Relaxed structures from a DFT study of the gas-phase abstraction Nb(CH3)3Cl2 + SiCl3 → Nb(CH3)3Cl + SiCl4

They can include metastable forms and fragments. Learned potentials proposed many of the starting structures.

The reactants' complex (3 C, 5 Cl, 9 H, 1 Nb and 1 Si atoms, doublet), relaxed in ωB97X-D3(BJ):
19
pbc="F F F"
Nb -0.042 -0.905 0.328
C 1.996 -0.382 0.641
H 2.396 0.243 -0.169
H 2.557 -1.334 0.682
H 2.116 0.137 1.605
C -1.673 0.336 0.88
H -1.922 1.07 0.1
H -2.534 -0.339 1.038
H -1.458 0.859 1.825
C -0.478 -2.791 -0.556
H -1.395 -2.688 -1.16
H 0.353 -3.059 -1.231
H -0.615 -3.582 0.194
Cl 0.009 -0.019 -1.838
Cl -0.074 -1.841 2.443
Cl -1.612 3.296 -1.803
Si 0.403 3.168 -1.493
Cl 1.245 4.964 -1.996
Cl 0.729 2.866 0.511
